Simulation summary

CH2CH2OH adsorbed on the Co(0001) surface by rev-vdW-DF2 => closest C(ads)–Co(surf) contact 2.10 Å, closest O(ads)–Co(surf) contact 2.15 Å, longest intra-adsorbate C-H bond length 1.14 Å, C–C bond length in the adsorbate 1.52 Å, C–O bond length in the adsorbate 1.46 Å, O–H bond length in the adsorbate 0.98 Å
CH3CH(CH2)NCH* on Al/Co-terminated CoAl(110) by rev-vdW-DF2 => closest C(ads)–Co(surf) contact 1.92 Å, closest C(ads)–Al(surf) contact 2.14 Å, closest N(ads)–Al(surf) contact 1.90 Å, closest N(ads)–Co(surf) contact 2.00 Å, longest intra-adsorbate C-N bond length 1.48 Å, largest C-C bond length inside the adsorbate 1.55 Å